Crystal; Space group; Case; Method; Remark; Work function Φ [eV]
WCoPt2; I4/mmm; (100) surface, 7.5 Å film; HSE06; -; 5.15
ZrNi2Ga; -; (110) surface slab, thickness ~8 Å, In replacing the outermost Ga atoms; r2SCAN; -; 3.92
PdAu8(110) surface; I4/mmm, #139; 12.2 Å thin film; r2SCAN; -; 5.14
Ba3Pb5(110) surface; Cmcm, #63; 14.0 Å thin film; r²SCAN+SOC; -; 2.81
Ni3AgAl4(110) surface; P4/mmm, #123; 10.2 Å thin film; r²SCAN+rVV10; -; 4.75
Pd2Au2Bi; -; (100) film, about 14 Å thick (on the ordered crystal's own axes); HSE06; -; 4.79
MgTiIrGa; F-43m; (110) surface, 10.9 Å film; r2SCAN; -; 4.00
ordered Ta0.5Nb0.5Se4(100) surface; P422, #89; 5.9 Å thin film; PBEsol; -; 4.61
Ti2BN(100) surface; Cmcm, #63; 7.8 Å thin film; r2SCAN; -; 3.72
CaY3(10-10) surface; P6_3/mmc, #194; 12.6 Å thin film; LDA; -; 2.21
Ba5O4(100) surface; I4/m, #87; 8.7 Å thin film; r2SCAN; -; 2.12
Au3Ag5(100) surface; I-4m2, #119; 8.1 Å thin film; HISS; -; 4.20
BaAg2Ge2; -; (100) surface slab, thickness ~9 Å, Au replacing the outermost Ag atoms; PBEsol; -; 3.86
Sc2Pd2Ga(100) surface; Immm, #71; 8.5 Å thin film; HISS; -; 4.10
IrCoGe2(110) surface; P4/mmm, #123; 6.2 Å thin film; r2SCAN; doubtful; 4.79
TaRu5Si4(110) surface; P4/mmm, #123; 4.1 Å thin film; PBEsol; -; 4.82